DFT results

PET-OMat-S+D3(BJ) (machine-learned potential) gives the (100) face of orthorhombic ruthenium disulphide (RuS2) [Pnnm, orthorhombic] (thickness t = 9.0 Å) a surface energy σ of 1.98 J/m^2.